Q: What does DFT-r2SCAN give for a neutral Pt monovacancy (site 2 of 5) in NbMnPt14 (P4/mmm, no. 123) (32-atom cell, from the pure elements)?
A: The formation energy is 0.9 eV.

Task: estimate the mBEEF result for a neutral Br vacancy (site 2 of 2) in NaLiSn2Br6 (R3) (30-atom cell, from the pure elements) (remark: doubtful: it includes the strain energy of another functional's geometry).
Answer: formation energy 2.8 eV

Q: What does N12-SX give for Zn at the Ni position in Y2CoNiO6 (R-3, no. 148) (1 in 4)?
A: The computed largest energy gap near the Fermi level is 1.512 eV, the computed energy gap between occupied and unoccupied states is 1.512 eV, the total magnetic moment per cell is 10 μ_B and the maximum atom-resolved spin moment is 1.623 μ_B.

Q: What does DFT-PBEsol give for SrScHfPt2 (I-4m2)?
A: The bulk elastic modulus is 100 GPa.